Simulation summary

r²SCAN predicts that Hf4GeC2 (No. 63) has a permittivity at 633 nm (ε1) of 5.1 and a permittivity at 633 nm (ε2) of 12.
r²SCAN predicts that Y2Co2B2C (No. 12) has a permittivity at 633 nm (ε1) of 2.5 and a permittivity at 633 nm (ε2) of 17.
r²SCAN gives Fe2HfSn intermetallic (No. 225) a permittivity at 633 nm (ε1) of 3.9 and a permittivity at 633 nm (ε2) of 13.
r²SCAN+rVV10 gives SrBi (C2/m) a permittivity at 633 nm (ε1) of 13 and a permittivity at 633 nm (ε2) of 10.
r²SCAN gives YZr2Ga intermetallic (No. 63) a permittivity at 633 nm (ε1) of -4.9 and a permittivity at 633 nm (ε2) of 14.
r²SCAN gives ordered Sr0.5Ca0.5CuGa (No. 164) a permittivity at 633 nm (ε1) of -13 and a permittivity at 633 nm (ε2) of 7.8.
r²SCAN gives Zn5Al4 intermetallic (No. 139) a permittivity at 633 nm (ε1) of -16 and a permittivity at 633 nm (ε2) of 26.
r²SCAN predicts that NbRhGa2 intermetallic (No. 123) has a permittivity at 633 nm (ε1) of -0.53 and a permittivity at 633 nm (ε2) of 18.